Computed values

c-indium oxide, Ti_{In}–V_{In} pair, on In bonded to 6 O at 2.18 Å on average and In bonded to 6 O at 2.19 Å on average, magnetization 2 μB per cell at charge +2 and 1 μB per cell at charge +1
functional: HSE06
remark: the same atoms are lower as another defect; from an extrapolated curve; such values missed their lab check
relaxation energy in charge state +2, from the equilibrium geometry of charge state +1: 0.89 eV
mean number of phonons emitted (Huang–Rhys factor) on relaxing in charge state +2 from the charge +1 geometry: 28

α-Al2O3 (R-3c), Si on Al's site next to interstitial H, net spin 0 μB at charge +2 and 1 μB at charge +1
functional: DD-r2SCAN
remark: it has rearranged away from the named sites; one charge is never the lowest (negative U); the pair isn't bound at some charges; from an extrapolated curve; such values missed their lab check
relaxation energy in charge state +1, from the equilibrium geometry of charge state +2: 4.55 eV

diamond-cubic Ge (Fd-3m), C on Ge's site next to C on Ge's site, net spin 0 μB at charge 0 and 1 μB at charge -1
functional: HSE06
remark: a lower electronic state was found; the pair isn't bound at some charges; such values missed their lab check
relaxation energy in charge state 0, from the equilibrium geometry of charge state -1: 0.74 eV

wurtzite aluminum nitride, C_{Al}, μ_tot(q = -2) = 1 μB, μ_tot(q = -3) = 0 μB, q = -3 in a metastable atomic configuration
functional: HISS
remark: it has rearranged away from the named sites; one charge is never the lowest (negative U); such values missed their lab check
relaxation energy in charge state -2, from the equilibrium geometry of charge state -3: 1.38 eV
relaxation energy in charge state -3, from the equilibrium geometry of charge state -2: 2.15 eV

4H-silicon carbide, P_{Si}–V_{Si} pair, hk configuration on Si sites, total magnetic moment 2 μ_B for q = -1 and 1 μ_B for q = -2
functional: HISS
remark: such values missed their lab check
relaxation energy in charge state -1, from the equilibrium geometry of charge state -2: 0.42 eV
mean number of phonons emitted (Huang–Rhys factor) on relaxing in charge state -1 from the charge -2 geometry: 5.6
ħω_eff, charge state q = -1, along the -1/-2 configuration coordinate: 69 meV
relaxation energy in charge state -2, from the equilibrium geometry of charge state -1: 0.44 eV
mean number of phonons emitted (Huang–Rhys factor) on relaxing in charge state -2 from the charge -1 geometry: 5.6
ħω_eff, charge state q = -2, along the -1/-2 configuration coordinate: 72 meV

wurtzite gallium nitride (P6_3mc), In_{Ga}–V_{Ga} pair, μ_tot(q = -1) = 2 μB, μ_tot(q = -2) = 1 μB, q = -2 in a metastable atomic configuration
functional: HSE06
remark: such values missed their lab check
relaxation energy in charge state -1, from the equilibrium geometry of charge state -2: 0.52 eV
mean number of phonons emitted (Huang–Rhys factor) on relaxing in charge state -1 from the charge -2 geometry: 12
ħω_eff, charge state q = -1, along the -1/-2 configuration coordinate: 36 meV
relaxation energy in charge state -2, from the equilibrium geometry of charge state -1: 0.58 eV
mean number of phonons emitted (Huang–Rhys factor) on relaxing in charge state -2 from the charge -1 geometry: 13
ħω_eff, charge state q = -2, along the -1/-2 configuration coordinate: 39 meV

ordered Hf0.5Zr0.5O2 (Pc), Sc_{Hf}–V_{O} pair, O position, neighbour shell 2 Hf + 1 Zr averaging 2.11 Å, spin moment 1 μB at q = +2, 0 μB at q = +1
functional: r2SCAN
remark: one charge would lose its carrier to a band; from an extrapolated curve; such values missed their lab check
relaxation energy in charge state +2, from the equilibrium geometry of charge state +1: 0.88 eV
mean number of phonons emitted (Huang–Rhys factor) on relaxing in charge state +2 from the charge +1 geometry: 26

diamond cubic silicon (Fd-3m), Te_{Si}–O_{i} pair, net magnetization 1 μB (q = +1), 0 μB (q = 0)
functional: HSE06
remark: depends on the cell's size; such values missed their lab check
relaxation energy in charge state +1, from the equilibrium geometry of charge state 0: 0.01 eV
mean number of phonons emitted (Huang–Rhys factor) on relaxing in charge state +1 from the charge 0 geometry: 0.60
ħω_eff, charge state q = +1, along the +1/0 configuration coordinate: 24 meV
relaxation energy in charge state 0, from the equilibrium geometry of charge state +1: 0.01 eV
mean number of phonons emitted (Huang–Rhys factor) on relaxing in charge state 0 from the charge +1 geometry: 0.57
ħω_eff, charge state q = 0, along the +1/0 configuration coordinate: 23 meV